Calculated properties

crystal	space group	system	method	remark	result
P21/c HfO<sub>2</sub> with 6.25% of the cations replaced by Er, charge-balanced by O vacancies at 1.56% site concentration	-	epitaxially strained to the (001) plane of the polar phase at 0% biaxial strain, in its own lowest-energy orientation, single Hf<sub>30</sub>Er<sub>2</sub>O<sub>63</sub> SQS	r2SCAN+rVV10	-	average Bader charge of Er 2.20 e; average Bader charge of Hf 2.72 e; average Bader charge of O -1.36 e
the aqueous equilibrium [GaCl2(H2O)4]⁺ ⇌ [GaCl2(OH)(H2O)2] + H2O + H⁺	-	-	PBE0-D3(BJ)/SMD//B3LYP-D4 with no outer waters and a literature proton hydration energy	the same calculation in ωB97M-V/SMD missed its lab check; the method's mean absolute error on like measurements is 4.1 log units	pKa (25 °C) 0.0
elementary step *SiHN(C(CH<sub>3</sub>)(NCH(CH<sub>3</sub>)<sub>2</sub>))(CH(CH<sub>3</sub>)<sub>2</sub>) → *SiN(C(CH<sub>3</sub>)(NCH(CH<sub>3</sub>)<sub>2</sub>))(CH(CH<sub>3</sub>)<sub>2</sub>) + *H on the Co/Si termination of CoSi<sub>2</sub>(110)	-	-	harmonic transition-state theory on rev-vdW-DF2	this method missed its lab check on barriers; the saddle has no imaginary mode on a rigid slab; the surface itself rearranges	log10 of the rate constant of the forward reaction in s⁻¹ at 200 °C 7.2; log10 of the rate constant of the forward reaction in s⁻¹ at 300 °C 8.4; log10 of the rate constant of the forward reaction in s⁻¹ at 400 °C 9.2; base-10 logarithm of the per-site reverse rate constant in s⁻¹ at 300 °C and unit coverages 3.0
bare Cu(111)	-	reaction SiPh(OMe)3 → C9H13O3Si* + H* (by C-H scission; SiPh(OMe)3 = trimethoxy(phenyl)silane), 1.48 nm² cell, gas at 10 Pa	transition-state theory on r2SCAN+rVV10	this method missed its lab check on sticking probabilities; assumes that the H is carried off	log10 of the net rate per site in s⁻¹ at 150 °C, ignoring competing reactions -4.2; log10 of the net rate per site in s⁻¹ at 250 °C, ignoring competing reactions -1.7; log10 of the net rate per site in s⁻¹ at 350 °C, ignoring competing reactions -1.7; log10 of the net rate per site in s⁻¹ at 450 °C, ignoring competing reactions -1.8
reaction between adsorbed cyclo[C(C(CH<sub>2</sub>)<sub>2</sub>)CCHC(CH<sub>3</sub>)CHCH] and adsorbed O that yields adsorbed cyclo[C(C(CH)(CH<sub>2</sub>))CCHC(CH<sub>3</sub>)CHCH] and OH on Ru(10-15)	-	-	harmonic transition-state theory on optB88-vdW//rev-vdW-DF2	the same calculation in rev-vdW-DF2 missed its lab check on barriers	log₁₀(k<sub>1</sub>/s⁻¹), forward step, per site with θ = 1 for each adsorbed reactant, T = 200 °C -0.6; log₁₀(k<sub>1</sub>/s⁻¹), forward step, per site with θ = 1 for each adsorbed reactant, T = 300 °C 1.9; log₁₀(k<sub>1</sub>/s⁻¹), forward step, per site with θ = 1 for each adsorbed reactant, T = 400 °C 3.6; base-10 logarithm of the per-site reverse rate constant in s⁻¹ at 300 °C and unit coverages 1.6
amorphous HfOF2	-	reaction Hf* + 4 F* + 2 Hhfac(g) → Hf vacancy + HfF2(hfac)2(g) + 2 HF(g) at a top Hf atom (originally bonded to 6 F), 1.39 nm² cell	ωB97M-V//r2SCAN+rVV10	r2SCAN+rVV10 missed its lab check on which materials etch; one site of one small amorphous model	total reaction energy per atom removed 2.43 eV
B and Lu co-doped wurtzite AlN (16.7% and 16.7% of cation sites, respectively)	-	0 GPa, Al<sub>32</sub>B<sub>8</sub>Lu<sub>8</sub>N<sub>48</sub> quasirandom supercell, single configuration	HSE06	-	√(C<sub>33</sub>^D/ρ) 7.79 km s⁻¹
SiHCH3 adsorbed on W(110)	-	-	rev-vdW-DF2	some starts fell apart, so it may be short-lived	net Bader charge of the adsorbate -0.33 e; work-function difference between the surface with and without the adsorbate, one adsorbate per 1.14 nm² -0.42 eV; wavenumber of the stiffest harmonic adsorbate mode 3039 cm⁻¹
4H-SiC(0001), with one H on each top Si atom	-	surface Si atom (bonded to 3 C, and to Hf of the adsorbate; 0.2 Å above the adsorbate-free surface's top heavy atom) beside the adsorbed product of the step Si-H* + Hf(NMe2)4 → Si-Hf(NMe2)3* + HNMe2, coverage 1.02 per nm²	r2SCAN on r2SCAN+rVV10 geometries	the product may have lower forms	ground-state partial charge on Si from Bader analysis 1.54 e; Bader charge on core-ionised Si, counting the hole's positive charge 0.81 e
In-Ga-Zn oxide (amorphous, 4:2:3 metal atomic ratio)	-	O atom (bonded to 3 In and 1 Zn at 2.10 to 2.17 Å), quenched structure 3, no defects	LAK on r2SCAN geometries	such values missed their lab check; a learned potential made the glass	¹⁷O NMR quadrupolar coupling parameter C_Q 2.54 MHz
V_O defect in amorphous In-Ga-Zn oxide, In/Ga/Zn = 5/1/3	-	168-atom supercell, sample 3	r2SCAN + transition-state theory	a learned potential made the glass; not checked against measurements	diffusion activation energy of the defect (charge state +2, 100–400 °C) 1.58 eV; lg(D<sub>0</sub> / cm² s⁻¹), charge state +2, Arrhenius fit over 100–400 °C -0.4
Al-doped polar orthorhombic Hf<sub>0.5</sub>Zr<sub>0.5</sub>O<sub>2</sub> (Pca2₁) with Al on 6.25% of cation sites and charge-compensating vacancies on 1.56% of O sites	-	(001) film, in-plane biaxial strain -1%, a single quasi-random Hf<sub>15</sub>Zr<sub>15</sub>Al<sub>2</sub>O<sub>63</sub> configuration, best (lowest) unconstrained path found for reversing P in 32 f.u.	PBEsol	not checked against measurements	energy barrier for polarization reversal 29.8 meV per formula unit
gaseous W(CO)4(SMe2)	-	name: tetracarbonyl(dimethyl sulfide)tungsten	B2GP-PLYP-D3(BJ)//ωB97X-D3(BJ)	not checked against measurements	first vertical ionization energy 7.60 eV; adiabatic ionization energy 7.36 eV; vertical electron affinity EA_v 1.20 eV; AEA 1.40 eV; anion vertical detachment energy 1.66 eV
the gas-phase dissociative electron attachment e⁻ + CH2FCF3 → CF3⁻ + CH2F	-	parent molecule: 1,1,1,2-tetrafluoroethane	r2SCAN-D4//ωB97X-D3(BJ)	not checked against measurements	E<sub>th</sub> (thermochemical, 0 K) 2.29 eV
hafnon (HfSiO<sub>4</sub>)	-	H-H pair (H<sub>i</sub>–H<sub>i</sub>), charge -2, atom: Hf with 8 O at 2.10 to 2.33 Å, 2.9 Å from the defect	r2SCAN ΔSCF	such values missed their lab check, which had only other elements; the frozen core may make Hf's shifts 10 to 20% too large	E<sub>B</sub>(Hf 4f) − E<sub>B</sub>(Hf 4f, perfect crystal) -0.95 eV; initial-state Hf 4f binding-energy shift with respect to the pristine crystal -0.91 eV; final-state contribution to the Hf 4f core-level shift relative to the perfect crystal -0.04 eV
substitutional Al at the W site 5.1 Å below the Si-terminated (112) surface of tetragonal WSi<sub>2</sub>	-	-	BEEF-vdW on rescaled rev-vdW-DF2 geometries	the same calculation in rev-vdW-DF2 missed its lab check on pure metals	substitutional energy of Al at the W site (μ_Al and μ_W from the pure solids) 2.25 eV
diamond cubic Si	Fd-3m, No. 227	B at an interstitial site (B<sub>i</sub>), defect charge +1, point group C3v	HSE06 at r2SCAN's lattice	-	shortest B–Si bond length at the defect (64-site supercell, single k-point) 2.003 Å
the gas-phase dissociative ionization e⁻ + SiH3OO → O2 + SiH3⁺ + 2 e⁻	-	parent molecule: silylperoxyl radical	ωB97M-V//ωB97X-D3(BJ)	not checked against measurements	E<sub>th</sub> (thermochemical, 0 K) 10.11 eV
amorphous SiO2 with 4.1 OH per nm²	-	reaction [C11H19O2]* + HfCp(NMe2)3 → NMe2* + [C11H19O2]Hf(C5H5)(NMe2)2 (HfCp(NMe2)3 = (cyclopentadienyl)tris(dimethylamido)hafnium) at a full inhibitor layer of 2,2,6,6-tetramethyl-3,5-heptanedione (enol) (bound by Hthd + OH* → C11H19O2* + H2O; 1.4 per nm²), 1.45 nm² cell, gas at 10 Pa	transition-state theory on r2SCAN+rVV10	not checked against measurements; from a constrained structure, not a true saddle; one patch of a glass that a learned potential made; the final products' energy is unknown; the reference layer relaxed to a lower form; the slab has a lower form; with estimated vibrations	log10 of the net rate per site in s⁻¹ at 150 °C, ignoring competing reactions -47.6; log10 of the net rate per site in s⁻¹ at 250 °C, ignoring competing reactions -39.6; log10 of the net rate per site in s⁻¹ at 350 °C, ignoring competing reactions -34.2
wurtzite Al0.67Sc0.33N with Ca on 4.17% of the cation sites and O on 4.17% of the anion sites	-	stress-free, one quasi-random Al30Sc16Ca2N46O2 cell	HSE06 on r2SCAN+rVV10 geometries	this method missed its lab check	theoretical electronic band gap (counting any defect levels) 4.09 eV
surface reaction NH<sub>3</sub>(ads) + O(ads) → NH<sub>2</sub>(ads) + OH(ads) on Ir(111) bearing 7.8 preadsorbed O per nm²	-	simulation cell of 1.03 nm² in the surface plane	r2SCAN+rVV10//rev-vdW-DF2	not checked against measurements	reaction energy relative to isolated adsorbed species, without coadsorbate interactions 0.85 eV
amorphous InGaZnO<sub>4</sub> quenched at 270 K/ps	-	O atom (neighbours Ga at 1.84 Å (which has 4 O), Zn at 1.94 Å (4 O), In at 2.06 Å (5 O); 2.64 Å from the defect) at an O vacancy holding one H (charge +1; as H on metal; the missing O was bonded to 1 In and 3 Zn; nearest metals Zn at 1.9 Å, Zn at 1.9 Å, Zn at 2.3 Å, In at 2.4 Å and Ga at 3.6 Å)	HSE06 on r2SCAN geometries	such values missed their lab check; a learned potential made the glass	¹⁷O NMR quadrupolar coupling parameter C_Q 6.64 MHz; EFG asymmetry parameter η 0.42
Al<sub>2</sub>Cu	I4/mcm, No. 140	substitutional vanadium impurity at the Cu site	RPBE	not checked against measurements; it's magnetic in only some functionals	defect formation energy relative to the lowest-energy V site at the Cu-rich limit where a native defect becomes spontaneous 0.89 eV; defect formation energy relative to the lowest-energy V site at the Al-rich limit where a native defect becomes spontaneous 0.00 eV; relative formation energy of V (most stable site = 0) at chemical potentials midway between the two limits 0.33 eV
gaseous IrCl(CO)3	-	name: tricarbonylchloroiridium	ωB97M-V//ωB97X-D3(BJ)	-	energy change of the cation on relaxation from the neutral geometry -0.28 eV; energy change of the anion on relaxation from the neutral geometry -0.17 eV